First-principles data

rVV10 gives Ag2Se3 in R-3m (remark: without LO-TO splitting) a maximum zone-center phonon frequency (no LO-TO splitting) of 149 cm⁻¹.
MACE-MPA-0 (machine-learned potential) predicts that La2Pd2AlInGa4 in Pmm2, No. 25 (remark: without LO-TO splitting) has a maximum zone-center phonon frequency (no LO-TO splitting) of 260 cm⁻¹.
DFT (PBEsol) predicts that α-niobium dioxide (+2.4% [001]/[110] shear strain) (remark: without LO-TO splitting) has a maximum zone-center phonon frequency (no LO-TO splitting) of 747 cm⁻¹.
DFT (PBEsol) gives MnCo2B4 in Immm, No. 71 (remark: without LO-TO splitting) a maximum zone-center phonon frequency (no LO-TO splitting) of 927 cm⁻¹.
DFT (PBEsol) predicts that Ca2LaBiO6 in R-3 (remark: without LO-TO splitting) has a maximum zone-center phonon frequency (no LO-TO splitting) of 604 cm⁻¹.
PET-OMat-S (machine-learned potential) gives SnSi7C2 in Imm2 (remark: without LO-TO splitting) a maximum zone-center phonon frequency (no LO-TO splitting) of 744 cm⁻¹.
SOGGA gives InAl5As4Bi2 in P3m1, No. 156 (remark: without LO-TO splitting) a maximum zone-center phonon frequency (no LO-TO splitting) of 345 cm⁻¹.
rVV10 gives C2Cl4N3Sb in Cmcm, No. 63 (remark: without LO-TO splitting) a maximum zone-center phonon frequency (no LO-TO splitting) of 1476 cm⁻¹.